{"compound": "surface of amorphous InGaZnO4, initially bare, with 6.0 HBr per nm² added", "system": "recoil ejection of Br from the surface, outermost Br atom with 1 Br-Zn bond to the surface, recoil along the outward surface normal, 1.16 nm² cell, 0 K", "method": "r2SCAN molecular dynamics", "remark": "not checked against measurements; a learned potential made the glass; from the kinematics of one elastic head-on hit from behind, so not a sputtering threshold", "minimum He projectile energy E_min for the threshold recoil [eV]": 26.8, "minimum Ne projectile energy E_min for the threshold recoil [eV]": 7.57, "minimum Ar projectile energy E_min for the threshold recoil [eV]": 5.49, "minimum Kr projectile energy E_min for the threshold recoil [eV]": 4.88, "minimum Xe projectile energy E_min for the threshold recoil [eV]": 5.18, "electron beam energy at the knock-on threshold [keV]": 154}
{"compound": "pristine Ge(100) in the p(2×2) buckled-dimer reconstruction after an uptake of 0.8 HCl nm⁻²", "system": "recoil ejection of Cl from the surface, outermost Cl atom with 1 Cl-Ge bond to the surface, recoil along the outward surface normal, 1.28 nm² cell, 0 K", "method": "r2SCAN molecular dynamics", "remark": "this method missed its lab check on differences between elements' cohesive energies; from the kinematics of one elastic head-on hit from behind, so not a sputtering threshold", "minimum He projectile energy E_min for the threshold recoil [eV]": 10.8, "minimum Ne projectile energy E_min for the threshold recoil [eV]": 4.25, "minimum Ar projectile energy E_min for the threshold recoil [eV]": 3.94, "minimum Kr projectile energy E_min for the threshold recoil [eV]": 4.70, "minimum Xe projectile energy E_min for the threshold recoil [eV]": 5.86, "electron beam energy at the knock-on threshold [keV]": 59.9}
{"compound": "Si(111)–OH", "system": "recoil ejection of Si from the surface, outward normal kick, Si site with 4 Si-Si bonds to the surface, 2.92 Å down from the uppermost atom, 1.15 nm² surface cell at 0 K", "method": "r2SCAN molecular dynamics", "remark": "this method missed its lab check on differences between elements' cohesive energies; it passes close to another atom; from the kinematics of one elastic head-on hit from behind, so not a sputtering threshold", "minimum He projectile energy E_min for the threshold recoil [eV]": 30.4, "minimum Ne projectile energy E_min for the threshold recoil [eV]": 13.6, "minimum Ar projectile energy E_min for the threshold recoil [eV]": 13.7, "minimum Kr projectile energy E_min for the threshold recoil [eV]": 17.6, "minimum Xe projectile energy E_min for the threshold recoil [eV]": 22.8, "electron beam energy at the knock-on threshold [keV]": 148}